Computed values

monoclinic MgZn₃S₃Te (#6), neutral zinc monovacancy (V_Zn) (site 2 of 3), supercell of 32 atoms; LDA (remark: doubtful); net spin magnetic moment per cell 0.130 Bohr magnetons; maximum spin magnetic moment on a single atom 0.048 Bohr magnetons
tetragonal W₂Si (#140); revTPSS; N(E) within ~0.4 eV of EF 0.586 states/eV per atom
tetragonal YZrAs (100) (#139), 8.1 Å slab; HSE06; theoretical energy gap 0.00 eV
tetragonal LaMnTiGe₂ (100) (#119), 4.1 Å slab; GGA-PBEsol (remark: doubtful); net magnetic moment μ 0.23 μ_B/atom
tetragonal Ag₁₂Ga₃Sn (#123); r2SCAN+SOC (remark: doubtful); N(E) within ~0.4 eV of EF 0.333 states/eV per atom
triclinic InGa₅As₃Sb₃ (#1); GGA-PBEsol; theoretical energy gap between occupied and unoccupied states 0.000 eV
AgGeSiP3 (Cm), Fe substituting for Ge, 25% Fe; WC (remark: doubtful); net spin magnetic moment per cell 0.665 Bohr magnetons; maximum spin magnetic moment on a single atom 0.539 Bohr magnetons
tetragonal YSc₂Ni₃ (#123); GGA-PBEsol; volume per atom 16.3 Å³/atom